Simulation summary

transition-state theory on HSE06-D3(BJ)//r²SCAN+rVV10 predicts that the reaction O-H* + MoO2Cl2 → O-MoO2Cl* + HCl at a full inhibitor layer of (3-aminopropyl)triethoxysilane (bound by APTES + H* → SiC7H18NO2* + C2H6O; 1.4 per nm²), less one molecule per cell, on amorphous SiO2 with 4.1 OH/nm² (supercell area 1.45 nm², p_gas = 10 Pa) (remark: not checked against measurements; one patch of a glass that a learned potential made; the slab has a lower form; with estimated vibrations) has a Arrhenius activation energy of the reaction from the adsorbed state (400 °C) of 1.27 eV, a log10 of the rate constant of the reaction from the adsorbed state in s⁻¹ (400 °C) of 3.7, a log10 of the reverse rate constant in s⁻¹ (400 °C) of 7.9 and a log10 of the reaction probability per collision (400 °C) of -5.5.

transition-state theory on HSE06-D3(BJ)//r²SCAN+rVV10 gives the reaction [CH3S]* + HfCp(NMe2)3 → NMe2* + [CH3S]Hf(C5H5)(NMe2)2 (HfCp(NMe2)3 = (cyclopentadienyl)tris(dimethylamido)hafnium) at a full inhibitor layer of methanethiol (bound by MeSH + OH* → CH3S* + H2O; 3.3 per nm²) on amorphous HfO2 with 6.7 OH/nm² (supercell area 1.19 nm², p_gas = 10 Pa) (remark: not checked against measurements; from a constrained structure, not a true saddle; one patch of a glass that a learned potential made; the true top may be higher; with estimated vibrations) a Arrhenius activation energy of the reaction from the adsorbed state (250 °C) of 0.70 eV, a log10 of the rate constant of the reaction from the adsorbed state in s⁻¹ (250 °C) of 1.4, a log10 of the reverse rate constant in s⁻¹ (250 °C) of 6.7 and a log10 of the reaction probability per collision (250 °C) of -7.1.

transition-state theory on HSE06-D3(BJ)//r²SCAN+rVV10 gives the reaction OH* + PhSH → SPh* + H2O (PhSH = benzenethiol) on amorphous Al2O3 with 7.2 OH/nm² (supercell area 1.11 nm², p_gas = 10 Pa) (remark: r2SCAN+rVV10 missed its lab check on sticking probabilities; a lower path may exist; one patch of a glass that a learned potential made; the slab has a lower form) a Arrhenius activation energy of the reaction from the adsorbed state (250 °C) of 0.82 eV, a log10 of the rate constant of the reaction from the adsorbed state in s⁻¹ (250 °C) of 3.3, a log10 of the reverse rate constant in s⁻¹ (250 °C) of 11.2 and a log10 of the reaction probability per collision (250 °C) of -3.8.

transition-state theory on HSE06-D3(BJ)//r²SCAN+rVV10 predicts that the reaction B2H6 → B2H6* (in which its B-H bond parts) on amorphous Si3N4 with 4.3 NH2 and 4.3 NH per nm² (1.16 nm² cell, gas at 10 Pa) (remark: r2SCAN+rVV10 missed its lab check on sticking probabilities; its edge-sharing tetrahedra may be unusually reactive; one patch of a glass that a learned potential made; the slab has a lower form) has a Arrhenius activation energy of the reaction from the adsorbed state (250 °C) of 0.12 eV, a log10 of the rate constant of the reaction from the adsorbed state in s⁻¹ (250 °C) of 10.5 and a log10 of the forward rate per site in s⁻¹, ignoring the reverse reaction (250 °C) of 3.6.

transition-state theory on HSE06-D3(BJ)//r²SCAN+rVV10 predicts that the reaction O-H* + HfCl4 → O-HfCl3* + HCl at a full inhibitor layer of acetic acid (bound by AcOH + OH* → C2H3O2* + H2O; 3.4 per nm²) on W native oxide, modeled as a-WO3 with 4.1 OH/nm² (supercell area 1.46 nm², p_gas = 10 Pa) (remark: not checked against measurements; from a constrained structure, not a true saddle; one patch of a glass that a learned potential made; with estimated vibrations) has a Arrhenius activation energy of the reaction from the adsorbed state (250 °C) of 1.68 eV, a log10 of the rate constant of the reaction from the adsorbed state in s⁻¹ (250 °C) of -2.6, a log10 of the reverse rate constant in s⁻¹ (250 °C) of 3.6 and a log10 of the reaction probability per collision (250 °C) of -7.4.

transition-state theory on optB88-vdW//r²SCAN+rVV10 predicts that the reaction [C6H5N]H* + HfCl4 → [C6H5N]HfCl3* + HCl at a full inhibitor layer of aniline (bound by aniline + OH* → C6H6N* + H2O; 3.9 per nm²) on amorphous Ta2O5 with 4.7 OH/nm² (supercell area 1.27 nm², p_gas = 10 Pa) (remark: not checked against measurements; one patch of a glass that a learned potential made; the slab has a lower form; with estimated vibrations) has a Arrhenius activation energy of the reaction from the adsorbed state (250 °C) of 1.96 eV, a log10 of the rate constant of the reaction from the adsorbed state in s⁻¹ (250 °C) of -5.8, a log10 of the reverse rate constant in s⁻¹ (250 °C) of 10.2 and a log10 of the reaction probability per collision (250 °C) of -16.5.

transition-state theory on rev-vdW-DF2//r²SCAN+rVV10 gives the reaction HfCl4 → HfCl3* + Cl* at a full inhibitor layer of aniline (bound by aniline + OH* → C6H6N* + H2O; 3.6 per nm²) on Co native oxide surface model: wurtzite CoO(0001), 5.7 OH/nm², all bridging (supercell area 1.40 nm², p_gas = 10 Pa) (remark: not checked against measurements; from a constrained structure, not a true saddle; its electronic state is in doubt; the constraint may raise the top; this method nearly closes the oxide's gap; with estimated vibrations) a Arrhenius activation energy of the reaction from the adsorbed state (250 °C) of 0.54 eV, a log10 of the rate constant of the reaction from the adsorbed state in s⁻¹ (250 °C) of 7.9 and a log10 of the reaction probability per collision (250 °C) of 0.0.

transition-state theory on optB88-vdW//r²SCAN+rVV10 gives the reaction phenol → OPh* + H* (by O-H scission) on bare molybdenum(110) (supercell area 1.12 nm², p_gas = 10 Pa) (remark: r2SCAN+rVV10 missed its lab check on sticking probabilities) a Arrhenius activation energy of the reaction from the adsorbed state (250 °C) of 0.21 eV, a log10 of the rate constant of the reaction from the adsorbed state in s⁻¹ (250 °C) of 10.8, a log10 of the reverse rate constant in s⁻¹ (250 °C) of -0.9 and a log10 of the reaction probability per collision (250 °C) of 0.0.

transition-state theory on r²SCAN+rVV10 gives the reaction [C2H3O2]* + AlMe2(OiPr) → Me* + [C2H3O2]AlMe(OiPr)* (AlMe2(OiPr) = isopropoxodimethylaluminium) at a full inhibitor layer of acetic acid (bound by AcOH → C2H3O2* + ½ H2; 7.4 per nm²) on bare W(110) (1.48 nm² cell, gas at 10 Pa) (remark: not checked against measurements; a higher saddle may lie on the way; from a constrained structure, not a true saddle; with estimated vibrations) a Arrhenius activation energy of the reaction from the adsorbed state (250 °C) of 1.94 eV, a log10 of the prefactor of the reaction from the adsorbed state in s⁻¹ (250 °C) of 13.1, a log10 of the rate constant of the reaction from the adsorbed state in s⁻¹ (250 °C) of -5.6, a log10 of the reverse rate constant in s⁻¹ (250 °C) of 11.2 and a log10 of the forward rate per site in s⁻¹, ignoring the reverse reaction (250 °C) of -6.7.

transition-state theory on optB88-vdW//r²SCAN+rVV10 predicts that the reaction HfCl4 → HfCl3* + Cl* at a full inhibitor layer of methanethiol (bound by MeSH → CH3S* + ½ H2; 6.3 per nm²), less one molecule per cell, on bare ruthenium(0001) (supercell area 1.57 nm², p_gas = 10 Pa) (remark: not checked against measurements; an unconfirmed saddle; the inhibitors move aside, over an unknown barrier; with estimated vibrations) has a Arrhenius activation energy of the reaction from the adsorbed state (250 °C) of 0.38 eV, a log10 of the rate constant of the reaction from the adsorbed state in s⁻¹ (250 °C) of 9.4, a log10 of the reverse rate constant in s⁻¹ (250 °C) of 10.9 and a log10 of the forward rate per site in s⁻¹, ignoring the reverse reaction (250 °C) of 4.1.

transition-state theory on HSE06-D3(BJ)//r²SCAN+rVV10 gives the reaction Si-H* + GeCl4 → Si-Cl* + GeHCl3 on H-capped silicon (100)-(2×1) surface, one H on each atom of the dimers (supercell area 1.18 nm², p_gas = 10 Pa) (remark: r2SCAN+rVV10 missed its lab check on sticking probabilities) a Arrhenius activation energy of the reaction from the adsorbed state (250 °C) of 1.36 eV, a log10 of the rate constant of the reaction from the adsorbed state in s⁻¹ (250 °C) of -0.6, a log10 of the reverse rate constant in s⁻¹ (250 °C) of -4.2 and a log10 of the reaction probability per collision (250 °C) of -12.8.

transition-state theory on optB88-vdW//r²SCAN+rVV10 predicts that the reaction Hf(NMe2)4 → C8H23HfN4* + H* (by C-H scission; Hf(NMe2)4 = tetrakis(dimethylamido)hafnium) at a full inhibitor layer of butyl(dimethylamino)dimethylsilane (bound by SiMe2(nBu)(NMe2) → SiC8H20N* + ½ H2; 1.3 per nm²), less one molecule per cell, on bare copper(111) (supercell area 1.48 nm², p_gas = 10 Pa) (remark: not checked against measurements; with estimated vibrations) has a Arrhenius activation energy of the reaction from the adsorbed state (250 °C) of 0.86 eV, a log10 of the rate constant of the reaction from the adsorbed state in s⁻¹ (250 °C) of 4.8 and a log10 of the reaction probability per collision (250 °C) of -5.1.

transition-state theory on rev-vdW-DF2//r²SCAN+rVV10 predicts that the reaction MoO2Cl2 → MoO2Cl* + Cl* at a full inhibitor layer of acetylacetone (enol) (bound by Hacac → C5H7O2* + ½ H2; 2.4 per nm²), less one molecule per cell, on bare platinum(111) (supercell area 1.67 nm², p_gas = 10 Pa) (remark: not checked against measurements; with estimated vibrations) has a Arrhenius activation energy of the reaction from the adsorbed state (400 °C) of 0.15 eV, a log10 of the rate constant of the reaction from the adsorbed state in s⁻¹ (400 °C) of 12.1, a log10 of the reverse rate constant in s⁻¹ (400 °C) of 12.1 and a log10 of the forward rate per site in s⁻¹, ignoring the reverse reaction (400 °C) of 4.2.

transition-state theory on optB88-vdW//r²SCAN+rVV10 predicts that the reaction RuCp2 → C10H9Ru* + H* (by C-H scission, with the H going to the surface's N; RuCp2 = bis(cyclopentadienyl)ruthenium) at a full inhibitor layer of pyridine (bound by pyridine → C5H4N* + ½ H2; 4.5 per nm²), less one molecule per cell, on bare TiN(100) (1.78 nm² cell, gas at 10 Pa) (remark: not checked against measurements; a higher saddle may lie on the way; an unconfirmed saddle; other bonds change too; the inhibitors move aside, over an unknown barrier; with estimated vibrations) has a Arrhenius activation energy of the reaction from the adsorbed state (250 °C) of 2.08 eV, a log10 of the rate constant of the reaction from the adsorbed state in s⁻¹ (250 °C) of -7.3, a log10 of the reverse rate constant in s⁻¹ (250 °C) of 10.8 and a log10 of the forward rate per site in s⁻¹, ignoring the reverse reaction (250 °C) of -13.5.

transition-state theory on r²SCAN+rVV10 gives the reaction [C2H5O]* + Hf(NMe2)4 → NMe2* + [C2H5O]Hf(NMe2)3 (Hf(NMe2)4 = tetrakis(dimethylamido)hafnium) at a full inhibitor layer of ethanol (bound by EtOH + OH* → C2H5O* + H2O; 5.6 per nm²) on Cu2O(100) with 5.6 bridging OH/nm² (model of native copper oxide) (supercell area 1.43 nm², p_gas = 10 Pa) (remark: not checked against measurements; a higher saddle may lie on the way; from a constrained structure, not a true saddle; with estimated vibrations) a Arrhenius activation energy of the reaction from the adsorbed state (250 °C) of 1.99 eV, a log10 of the prefactor of the reaction from the adsorbed state in s⁻¹ (250 °C) of 9.9, a log10 of the rate constant of the reaction from the adsorbed state in s⁻¹ (250 °C) of -9.2 and a log10 of the reaction probability per collision (250 °C) of -23.7.

transition-state theory on r²SCAN+rVV10 predicts that the reaction MoCl4* + H2 → MoHCl3* + HCl on hydroxylated monoclinic ZrO2(-111), with 4.5 bridging OH per nm², carrying the product of MoCl5 → MoCl4* + Cl* (supercell area 1.33 nm², p_gas = 10 Pa) (remark: not checked against measurements; an unconfirmed saddle; the precursor's own reaction is doubtful; the reference surface relaxed to a lower form; with estimated vibrations) has a Arrhenius activation energy of the reaction from the adsorbed state (250 °C) of 1.42 eV, a log10 of the prefactor of the reaction from the adsorbed state in s⁻¹ (250 °C) of 12.4, a log10 of the rate constant of the reaction from the adsorbed state in s⁻¹ (250 °C) of -1.3 and a log10 of the reaction probability per collision (250 °C) of -16.0.

transition-state theory on r²SCAN+rVV10 predicts that the reaction Ru(EtCp)2 → C14H17Ru* + H* (by C-H scission; Ru(EtCp)2 = bis(ethylcyclopentadienyl)ruthenium) at a full inhibitor layer of aniline (bound by aniline → C6H6N* + ½ H2; 3.4 per nm²), less one molecule per cell, on bare WC(0001), ending in W (supercell area 0.88 nm², p_gas = 10 Pa) (remark: not checked against measurements; crowded by its periodic images; with estimated vibrations) has a Arrhenius activation energy of the reaction from the adsorbed state (250 °C) of 0.34 eV, a log10 of the prefactor of the reaction from the adsorbed state in s⁻¹ (250 °C) of 13.4 and a log10 of the rate constant of the reaction from the adsorbed state in s⁻¹ (250 °C) of 10.2.

transition-state theory on rev-vdW-DF2//r²SCAN+rVV10 predicts that the reaction HfCl4 → HfCl3* + Cl* on bare rhodium(111) (supercell area 0.99 nm², p_gas = 10 Pa) (remark: this method missed its lab check on sticking probabilities; its electronic state is in doubt; r2SCAN+rVV10's magnetism here may be an artefact) has a Arrhenius activation energy of the reaction from the adsorbed state (250 °C) of 0.19 eV, a log10 of the rate constant of the reaction from the adsorbed state in s⁻¹ (250 °C) of 10.9, a log10 of the reverse rate constant in s⁻¹ (250 °C) of 11.2 and a log10 of the forward rate per site in s⁻¹, ignoring the reverse reaction (250 °C) of 4.1.